Q: What does r²SCAN+rVV10 give for P4_12_12 Ti5Si4(101)/F-43m BP(110)?
A: The shortest interfacial contact distance is 2.10 Å and the interface dipole barrier is -0.64 eV.

Q: What does r²SCAN+rVV10 give for Im-3m Cr(100) on 6H SiC(10-10)?
A: The shortest interfacial contact distance is 2.06 Å.

Task: estimate the r²SCAN+rVV10 result for Pm-3m Sc3InN(111)/6H SiC(0001)B.
Answer: shortest interfacial contact distance 1.91 Å and interface dipole barrier -0.21 eV

Task: estimate the r²SCAN+rVV10 result for P-3m1 PtTe2(0001)/R-3m RbTbS2(0001).
Answer: shortest interfacial contact distance 3.80 Å and interface dipole barrier 2.60 eV

Task: estimate the r²SCAN+rVV10 result for R-3m PdCoO2(0001)/R-3m AgInO2(01-12).
Answer: shortest interfacial contact distance 2.03 Å and interface dipole barrier -0.04 eV

Q: What does r²SCAN+rVV10 give for Pm-3m RuAl(110)/Pnma YCrO3(100)?
A: The shortest interfacial contact distance is 1.91 Å and the interface dipole barrier is 1.30 eV.

Q: What does r²SCAN+rVV10 give for Pm-3n V3Sb(110)/I-42d CuGaTe2(110)?
A: The shortest interfacial contact distance is 2.46 Å and the interface dipole barrier is -0.67 eV.

Task: estimate the r²SCAN+rVV10 result for Pm-3m Ni3Ge(111) on R-3m Sr3V2O8(0001).
Answer: shortest interfacial contact distance 1.91 Å and interface dipole barrier 2.68 eV